r2SCAN gives orthorhombic Hf4C3S (No. 65) a density of states within about 0.4 eV of the Fermi level of 0.232 states/eV per atom.
MS2 gives BaAg2 (P6/mmm) a density of states within about 0.4 eV of the Fermi level of 0.443 states/eV per atom.
TPSS predicts that trigonal Hf2O (No. 164) has a density of states within about 0.4 eV of the Fermi level of 0.260 states/eV per atom.
PBEsol gives orthorhombic CdZr2C (No. 63) a density of states within about 0.4 eV of the Fermi level of 0.454 states/eV per atom.
rSCAN predicts that trigonal BiZn2CdSb (No. 164) (2/2 superlattice) has a density of states within about 0.4 eV of the Fermi level of 0.288 states/eV per atom.
r2SCAN predicts that Na2TiCrSe4 (P2/m) has a density of states within about 0.4 eV of the Fermi level of 0.340 states/eV per atom, a spin polarisation near the Fermi level of 97.87 % and a largest spin moment on one atom of 3.327 μB.
r2SCAN predicts that orthorhombic GaAuCuLaGe (No. 44) (3/3 superlattice) has a density of states within about 0.4 eV of the Fermi level of 0.398 states/eV per atom.
HSE06 predicts that TaNbAl6 (P4/nmm) (2 + 2 superlattice) has a density of states within about 0.4 eV of the Fermi level of 0.110 states/eV per atom, a shear modulus (Hill average) of 116.1 GPa, a Young's modulus (Hill average) of 272.6 GPa, a Poisson's ratio (Hill average) of 0.174, a longitudinal speed of sound in a polycrystal of 7.146 km/s and a transverse speed of sound in a polycrystal of 4.490 km/s.
MS1 gives hexagonal GaMnZrC (No. 187) a density of states within about 0.4 eV of the Fermi level of 0.451 states/eV per atom, a spin polarisation near the Fermi level of -32.24 % and a largest spin moment on one atom of 1.684 μB.
r2SCAN gives tetragonal In2Ni (No. 140) a density of states within about 0.4 eV of the Fermi level of 0.448 states/eV per atom.
HSE06 predicts that orthorhombic Er2B3C2 (No. 65) has a density of states within about 0.4 eV of the Fermi level of 0.228 states/eV per atom, a spin polarisation near the Fermi level of 3.03 % and a largest spin moment on one atom of 3.013 μB.
WC gives tetragonal ordered Hf0.5Zr0.5TiGe (No. 99) (1/1 superlattice) a density of states within about 0.4 eV of the Fermi level of 0.803 states/eV per atom.
vdW-DF3-opt1 gives rhombohedral GaTa2C (No. 160) a density of states within about 0.4 eV of the Fermi level of 0.320 states/eV per atom.
LDA gives trigonal Ir3Si2 (No. 164) a density of states within about 0.4 eV of the Fermi level of 0.220 states/eV per atom.
AM05 gives monoclinic Cr2MoTaC2 (No. 6) a density of states within about 0.4 eV of the Fermi level of 0.757 states/eV per atom.
WC predicts that monoclinic MoNbAs2 (No. 7) (2/2 superlattice) has a density of states within about 0.4 eV of the Fermi level of 0.527 states/eV per atom.
TASK predicts that Sr2AgHgBi2 (P3m1) (1 + 1 superlattice) has a density of states within about 0.4 eV of the Fermi level of 0.342 states/eV per atom.
r2SCAN predicts that rhombohedral Zn3CoMg2 (No. 166) has a density of states within about 0.4 eV of the Fermi level of 0.444 states/eV per atom.
HSE06 gives Pt2Mo-type VNi2 (Immm) a density of states within about 0.4 eV of the Fermi level of 0.580 states/eV per atom, a shear modulus (Hill average) of 90.31 GPa, a Young's modulus (Hill average) of 240.3 GPa, a Poisson's ratio (Hill average) of 0.330, a longitudinal speed of sound in a polycrystal of 6.487 km/s and a transverse speed of sound in a polycrystal of 3.266 km/s.
r2SCAN predicts that rhombohedral Sc2NAs (No. 166) has a density of states within about 0.4 eV of the Fermi level of 0.230 states/eV per atom.
HSE06 predicts that WBC (P2/m) (1 + 1 superlattice) has a density of states within about 0.4 eV of the Fermi level of 0.244 states/eV per atom.
r2SCAN predicts that MnP-type nickel monogermanide has a density of states within about 0.4 eV of the Fermi level of 0.308 states/eV per atom.
revTPSS gives L12 ZrIr3 (Pm-3m) a density of states within about 0.4 eV of the Fermi level of 0.729 states/eV per atom.
MS0 predicts that cubic Au2Li (No. 227) has a density of states within about 0.4 eV of the Fermi level of 0.243 states/eV per atom.